formula; space group; case; method; Cu solution energy E_sol [eV]; enthalpy of dissolution per Cu atom at saturation [eV]; volume change per Cu solute atom [Å3]
IrRh; R-3m; dilute limit of Cu doping; r²SCAN; 0.36; 0.36; -2.0